Computed values

## hydroxylated (-111) surface of monoclinic ZrO2 with 4.5 bridging OH groups per nm², O atom (in C12H10Co2O6; bonded to C; one of 5 alike) of reacted dicobalt hexacarbonyl tert-butylacetylene (rearranged), 0.75 nm⁻² coverage
r2SCAN on r2SCAN+rVV10 geometries results
remark: other products may be lower
ground-state Bader charge of O: -1.17 e
range of initial-state O 1s core-level shifts among like atoms (max − min): 0.54 eV

## α-cristobalite SiO2(101) slab carrying 4.9 OCH3 per nm² of surface, surface O atom (bonded to Si, and to In of the adsorbate; 1.2 Å below the adsorbate-free surface's top heavy atom) beside reacted InMe3 (split into C2H6In (on O) and C2H6 (with CH3 from the slab, with no bond to the surface)), 0.61 nm⁻² coverage
r2SCAN on r2SCAN+rVV10 geometries results
remark: other products may be lower
ground-state Bader charge of O: -1.50 e
Bader charge on O in the core-hole state, including the charge of the hole: -0.85 e

## bare alpha-Al2O3 (0001), surface O atom (bonded to 3 Al, and to B of the adsorbate; level with the adsorbate-free surface's top heavy atom) beside intact adsorbed BH3, 0.73 nm⁻² coverage
r2SCAN on r2SCAN+rVV10 geometries results
ground-state Bader charge of O: -1.66 e
Bader charge on O in the core-hole state, including the charge of the hole: -0.96 e

## (0001) face of hexagonal-phase La2O3 after hydroxylation, with OH at an areal density of 10.0 nm⁻², surface O atom (bonded to H and 2 La, and to Al of the adsorbate; 0.2 Å above the adsorbate-free surface's top heavy atom) beside the adsorbed product of the step O-H* + AlCl3 → O-AlCl2* + HCl, 0.83 nm⁻² coverage
r2SCAN on r2SCAN+rVV10 geometries results
remark: one of several forms of this termination; the surface is metastable, as it has a lower form; the product may have lower forms
ground-state Bader charge of O: -1.45 e

## ordered Hf0.5Zr0.5O2 (Pc, No. 7), Sr_Hf–La_Zr, -1 charge state, polar o-phase, Hf and Zr ordered on alternate (001) planes
r2SCAN results
Bader charge of one O atom 1.7 Å from the defect center: -0.76 e
Bader charge of one O atom 1.9 Å from the defect center: -1.34 e
Bader charge of one O atom 2.3 Å from the defect center: -1.30 e
Bader charge of one O atom 2.8 Å from the defect center: -1.33 e
mean Bader charge on 2 O atoms at 3.0 Å from the defect centre: -1.31 e
Bader charge of one O atom 3.1 Å from the defect center: -0.74 e

## β-Si3N4(0001) surface with 6.0 OH and 6.0 NH groups per nm², surface O atom (bonded to Si, and to Al of the adsorbate; accepting 2 H bonds from N; 0.1 Å below the adsorbate-free surface's top heavy atom) beside intact adsorbed AlCl3, 0.67 nm⁻² coverage
r2SCAN on r2SCAN+rVV10 geometries results
remark: the surface is metastable, as it has a lower form; a bond of the surface opens
ground-state Bader charge of O: -1.63 e
Bader charge on O in the core-hole state, including the charge of the hole: -0.93 e

## m-HfO2, Ag_Hf, charge +1, atom: O with 1 Ag at 2.00 Å and 2 Hf at 2.09 to 2.12 Å, 2.0 Å from the defect
r2SCAN results
ground-state Bader charge of O: -1.00 e

## (2×1)-reconstructed Si0.5Ge0.5(100) with each dimer atom capped by a single Cl, O atom (bonded to Ru; one of 2 alike) of intact adsorbed RuO4, 0.82 nm⁻² coverage
r2SCAN on r2SCAN+rVV10 geometries results
remark: one random arrangement of the alloy; at best metastable, as a reacted form is lower; a bond of the surface opens
ground-state Bader charge of O: -0.57 e